{"compound": "selenium (Se)", "space_group": "C2/m", "method": "PBE+D3(BJ)", "total energy with respect to the P3121 structure [meV/atom]": 98.41}